Simulation summary

Q: What does mBJ give for oxygen on the nitrogen site (site 4 of 8) in monoclinic ordered Sn₀.₅Si₂.₅N₄ (Pm, monoclinic) (with 12.5% oxygen)?
A: The calculated widest gap near the Fermi level is 0.950 eV and the calculated gap between filled and empty levels is 0.000 eV.

Task: estimate the LDA result for triclinic PtPdSe₂S₂ (P1̄, triclinic).
Answer: calculated widest gap near the Fermi level 0.270 eV and calculated gap between filled and empty levels 0.270 eV

Task: estimate the HSE06 result for trigonal Mg₂ZnO₃ (P3̄m1, trigonal).
Answer: calculated widest gap near the Fermi level 4.063 eV and calculated gap between filled and empty levels 4.063 eV

Q: What does PBEsol0 give for In5PAs4 (Cm)?
A: The calculated widest gap near the Fermi level is 1.123 eV and the calculated gap between filled and empty levels is 1.123 eV.